Calculated properties

| compound | symmetry | case | functional | remark | result |
|---|---|---|---|---|---|
| Pd5Al3 | Pbam | Sn substituting for Pd (next to 6 Al and 7 Pd), 1 in 20 | HSE06 | - | density of states within about 0.4 eV of the Fermi level 0.264 states/eV per atom |
| Cr4SnS8 | F-43m | (001) surface, 15.0 Å film | PBEsol | - | work function 5.0 eV |
| wolframite-type NbInO4 | - | - | GW (G0W0@HSE06) | - | calculated band gap 5.2 eV |
| Au2Al | - | (001) film, about 11 Å thick, with Zn for the outermost Au | HSE06 | - | density of states within about 0.2 eV of the Fermi level 0.319 states/eV per atom |
| TiRb2F5 | Immm, #71 | - | PBEsol | - | bulk modulus 38 GPa |
| AuTa4SiC2 | P-6m2, #187 | (11-20)-oriented surface, slab thickness = 7.9 Å | r2SCAN | - | surface energy 2.6 J/m² |
| Cu4WNb3Ti4 | I4mm, #107 | - | LDA | doubtful: it includes the strain energy of another functional's geometry | formation energy -0.1 eV per atom |
| cubic SnO2 | Pa-3, #205 | molybdenum dopant on a tin site, dopant: Mo, 25% | DD-RSH-CAM | - | net spin moment of the cell 2 μB; largest spin moment on one atom 1.771 μB |